CCSD(T)//ωB97X-D3(BJ) run on F⁻ + OsOF⁺ ion-pair channel of gas-phase OsOF₂ under electron impact (remark: not checked against measurements; some of this molecule's thresholds have a large triples correction; a ground state's spin is unsure) finished: thermochemical threshold at 0 K = 10.96 eV
r2SCAN+rVV10 with HSE06 band edges run on trigonal Te in P3121, I on Te's site (remark: this method missed its lab check) finished: highest thermodynamically stable charge state = 1 e, lowest thermodynamically stable charge state = 0.00 e
HSE06 + Boltzmann transport with a constant relaxation time run on fcc Cu, r²SCAN geometry (remark: the same calculation in r2SCAN missed its lab check on Hall coefficients for a constant mean free path) finished: weak-field ordinary Hall coefficient at 295 K = -0.472 ×10⁻¹⁰ m³/C
DFT-r2SCAN run on amorphous indium gallium zinc oxide with an atomic ratio of In:Ga:Zn = 2:2:1, O atom (bonded to 3 In; 3.95 Å from the defect) at interstitial H (charge -1; as H on metal; nearest metals In at 1.8 Å, In at 2.0 Å, Ga at 2.8 Å, In at 3.1 Å and Zn at 3.2 Å) (remark: not checked against measurements; a learned potential made the glass; usually not the lowest form at this charge; without the cell's charged background, about 0.2 eV higher per unit of positive charge; with the core hole its sign may differ) finished: initial-state O 1s core-level shift (CLS) from the mean O binding energy in the defect-free film = -0.42 eV, O 1s binding energy shift in the initial-state approximation, relative to the same atom without the defect = -0.18 eV
RPBE//rev-vdW-DF2 run on elementary step SiClCH₂CHCH₂* → CH₂CHCH₂* + SiCl* on Si-terminated RhSi(011) in the MnP structure (b < a < c setting) (remark: not checked against measurements) finished: energy change of the surface reaction, each species adsorbed on its own = -0.22 eV
r2SCAN+rVV10 run on W(NtBu)2(NMe2)2 adsorbed on bare α-Al2O3(0001), molecular adsorption, coverage 0.73 nm⁻² (remark: not checked against measurements) finished: energy of adsorption, negative when adsorption is favorable = -3.98 eV
transition-state theory on rev-vdW-DF2//r2SCAN+rVV10 (no better than guessing on published processes) run on pristine TiN(100) against an amorphous SiO₂ surface carrying 4.1 OH groups per nm², initial uptake of bis(ethylbenzene)molybdenum after the inhibitor acetic acid (100 Pa; a full layer wherever it stays), precursor pressure at the surface 10 Pa (remark: this method missed its lab check on sticking probabilities; first steps on ideal surfaces, not a film's selectivity; one patch of a glass that a learned potential made; the slab has a lower form; this approach missed its lab check on selectivity; uptake on SiO2 is rough; uptake on TiN(100) is rough) finished: lg of the uptake rate on TiN(100) relative to that on SiO₂, at 150 °C = -20.2
HISS run on interstitial C near the interface of SiO2 on the polar faces of 4H-SiC, 0.6 Å into the amorphous SiO2 from interface 2, the C face, (000-1), of 4H-SiC against SiO2, bonded to 1 C + 2 O at charge +2, bonded to 1 C + 1 H + 1 O + 1 Si at charge -2 (remark: one site in one model; one charge is only metastable; includes a wider rearrangement of the stack; the defect moves or rebonds away from this site; the same calculation in HSE06 missed its lab check) finished: Et − Ev (-1/-2), 4H-SiC = 4.06 eV
HSE06 on r2SCAN geometries run on amorphous indium gallium zinc oxide with an atomic ratio of In:Ga:Zn = 3:1:2, O atom (bonded to 1 In, 1 Ga and 2 Zn; 2.61 Å from the defect) at interstitial H (charge -1; as a hydroxyl; nearest metals Zn at 2.5 Å, Ga at 2.6 Å, Zn at 2.6 Å, Zn at 2.6 Å and In at 2.7 Å) (remark: such values missed their lab check; a learned potential made the glass; it may ionize in a larger cell; metals trap two of the electrons, and in HSE06 such forms are almost never as stable as charge +1; includes a lasting rearrangement of the glass) finished: ¹⁷O C_Q = 2.85 MHz
B3LYP-D4/C-PCM run on TS2 of Si-N scission by H₃PO₄(aq) (silicon nitride modeled as the cluster Si(NH₂)F₂-NH₂), 3 further explicit waters, etchant at 1 mol/L, associative path; at this point: H transfer finished: Si-N bond distance (bond to the leaving group) = 1.682 Å, abs(ν_imag) = 296 1/cm
ωB97X-D3(BJ) run on gaseous ZnCl(NiPr2)⁻, doublet, anion of: chloro(diisopropylamido)zinc finished: Hirshfeld charge of the zinc atom = 0.10 e, Hirshfeld charge of the chlorine atom = -0.49 e, Hirshfeld charge on the diisopropylamido ligand = -0.62 e, Zn Hirshfeld spin population = 0.73, Cl Hirshfeld spin population = 0.09, Hirshfeld spin population on the diisopropylamido ligand = 0.18
ωB97X-D3(BJ) run on gaseous SnCl3(OAc)⁺, doublet, rearranged, cation of: (acetato)trichlorotin finished: shortest Sn–Cl interatomic distance = 2.234 Å, shortest Sn–O interatomic distance = 2.103 Å
scalar-relativistic MP2 run on isolated neutral F–Si diatomic system, lowest electronic state found, classical scattering, repulsive part of the potential, vs. center-of-mass energy (remark: not checked against measurements) finished: diffusion cross section at 100 eV = 2.07 Å², diffusion cross section at 300 eV = 1.17 Å², diffusion cross section at 1000 eV = 0.478 Å², diffusion cross section at 3000 eV = 0.191 Å²
r2SCAN+rVV10 run on clean TiN(100), (2,4-dimethylpentadienyl)(ethylcyclopentadienyl)ruthenium adsorbed on a full inhibitor layer of 3-hexyne (bound by hexyne → C6H9* + ½ H2; 2.8 per nm²), supercell area of 1.78 nm² (remark: not checked against measurements) finished: ΔE_ads for the molecularly adsorbed state (negative = stable) = -0.85 eV
ωB97X-D3(BJ) run on transition state of the gas-phase reaction Hf(CH3O)(MeCp)2(CH3) + SiH3NHSiH3 → Hf(N(SiH3)2)(CH3O)(MeCp)2 + CH4, singlet path; second reactant: a molecular model of an imide bridge; surface modeled: silicon nitride finished: Mayer bond index of the additional O–Si bond joining the two reactants = 0.38, sum of Hirshfeld atomic charges Σq over the fragment from reactant 1 = 0.33 e
rev-vdW-DF2//r2SCAN+rVV10 run on 4H-SiC(0001), with one H on each top Si atom, after adsorbing 1.0 HCl per nm², reaction HCl(g) → HCl(surface, split or whole), 0.98 nm² cell (remark: r2SCAN+rVV10 missed its lab check on metals; a rebuilt layer, which a real surface needn't reach; on the hexagonally stacked one of this polytype's two terraces) finished: avg. reaction energy, zero to current coverage = 0.36 eV
ωB97M-V//ωB97X-D3(BJ) run on RuCl₂(CO)₂ + NH₃ → RuH(NH₂)Cl₂(CO)₂ (gas phase, oxidative addition) (remark: this method missed its lab check on transition metals' reaction enthalpies) finished: heat of reaction ΔH at 298 K = 56.8 kJ mol⁻¹, ΔGr at 1 bar and 100 °C = 113.1 kJ mol⁻¹, ΔGr at 1 bar and 200 °C = 127.9 kJ mol⁻¹, ΔGr at 1 bar and 300 °C = 142.4 kJ mol⁻¹, ΔGr at 1 bar and 400 °C = 156.7 kJ mol⁻¹
r2SCAN-D4//ωB97X-D3(BJ) run on gas-phase ion-pair formation e⁻ + PO(OMe) → PO⁻ + OCH3⁺ (rearranged) + e⁻ (remark: not checked against measurements) finished: thermochemical threshold at 0 K = 10.24 eV
PBE0-D3(BJ) run on the gas-phase reaction Sn(NEtMe)4 + H2O → Sn(NEtMe)3(OH) + HNEtMe finished: modulus of the imaginary harmonic frequency of the transition structure = 878 1/cm, O···H separation in the TS structure for the bond undergoing scission = 1.191 Å, Sn···N separation in the TS structure for the bond undergoing scission = 2.166 Å, transition-state N-H bond length (bond being formed) = 1.293 Å, transition-state Sn-O bond length (bond being formed) = 2.402 Å
rev-vdW-DF2//r2SCAN+rVV10 run on SiHCl₃/wurtzite ZnO(10-10) adsorption system, fluorinated surface with 11.9 fluorine atoms/nm², molecular adsorption, coverage 0.75 nm⁻² (remark: not checked against measurements; the surface is metastable, as it has a lower form; at best metastable, as a reacted form is lower in r2SCAN+rVV10) finished: energy of adsorption, negative when adsorption is favorable = -0.37 eV
r2SCAN+rVV10 run on methylated amorphous SiO₂ with 2.8 Si-CH₃/nm² and 1.4 OH/nm² (model of SiOCH), reaction O-H* + BuCCH → O-(BuCCH·H)* (BuCCH = 1-hexyne), supercell area of 1.45 nm² (remark: this method missed its lab check on barriers; one patch of a glass that a learned potential made; the slab may have a lower form) finished: activation energy from the adsorbed state = 2.03 eV, transition-state energy referenced to the reactants at infinite separation = 1.26 eV
detailed balance with unit sticking on r2SCAN+rVV10//rev-vdW-DF2 run on adsorbed 1,3-C6H8 (cyclohexadiene) on Co(0001), chd: 1,3-cyclohexadiene (remark: the same calculation in rev-vdW-DF2 missed its lab check on binding energies) finished: log10 of the thermal desorption rate constant k_des in s⁻¹ at 200 °C = -2.4, log10 of the thermal desorption rate constant k_des in s⁻¹ at 300 °C = 1.1, log10 of the thermal desorption rate constant k_des in s⁻¹ at 400 °C = 3.6
rev-vdW-DF2 run on solid Zr(C5H5)2(CH3Se)2 (CH3Se has SMILES C[Se-]), molecular crystal, space group P41212, 4 formula units per primitive cell, hypothetical packing copied from the Hf analogue (remark: this method missed its lab check on differences between like compounds; this functional's sublimation energies depend on the pseudopotentials) finished: energy of sublimation in the static-lattice approximation = 126.7 kJ mol⁻¹, latent heat of sublimation at 298 K, estimated by subtracting 2RT from the static energy = 121.7 kJ mol⁻¹, static sublimation energy without molecular relaxation = 130.1 kJ mol⁻¹, energy change on relaxing an isolated molecule from its crystal geometry = -3.4 kJ mol⁻¹
DFT-HSE06 run on GeAsSe in Pnna, Co in an interstitial position (remark: a lower state may be missing; less sure for a partly filled d or f shell; this method missed its lab check) finished: (2+/1+) charge transition level above the VBM = 0.86 eV, (2+/1+) charge transition level below the CBM = 1.45 eV, (1+/1−) charge transition level above the VBM = 1.98 eV, (1+/1−) charge transition level below the CBM = 0.33 eV